Compound  Space group  Case  Theory  Result
BaRhSn4  Cmcm, orthorhombic  -  r2SCAN meta-GGA  mass density 7.59 g cm⁻³; energy relative to the most stable decomposition products 40 meV/atom; atomisation energy per atom 3.90 eV per atom; Fermi-level density of states 0.41 per eV per atom
Sr3Ni6Si2P4  Immm, orthorhombic  -  phonons alone in r2SCAN, at 300 K  r2SCAN electron mean free path at room temperature, including any spin-orbit correction 3.5 nm; phonon-limited electrical resistivity at room temperature 48.99 μΩ cm
La2IrCu3  R-3m, rhombohedral  spin-orbit: if heavy  the Boltzmann equation for a metal (on r2SCAN's electron-phonon coupling, with PBEsol's spin-orbit correction)  r2SCAN electron-phonon resistivity at room temperature, SOC-corrected where applicable 114.00 μΩ cm; ρph(300 K) along the best-conducting direction (r2SCAN, SOC-corrected where applicable) 99.30 μΩ cm; maximum-to-minimum directional resistivity ratio from r2SCAN with any spin-orbit coupling correction 1.63; r2SCAN electron mean free path at room temperature, including any spin-orbit correction 1.4 nm; Drude scattering time τ at room temperature 2.89 fs; electrical resistivity of a square nanowire 8 nm wide at room temperature (r2SCAN, with any SOC correction) 111.6 μΩ cm
FeB2  Pnma, orthorhombic  -  Boltzmann equation in r2SCAN  wave-like tunneling fraction of the lattice thermal conductivity at room temperature from the Boltzmann transport equation with r2SCAN 0.00 %; lattice thermal conductivity anisotropy ratio κ_max/κ_min at room temperature (BTE, r2SCAN) 1.13; κ_lat along the lowest-conductivity axis (T = 300 K, BTE, r²SCAN) 50.54 W/m·K; ⟨Γ/ω⟩ (phonon BTE, r2SCAN, 300 K) 0.40 %; average lattice thermal conductivity at room temperature (r2SCAN) 53.05 W/m·K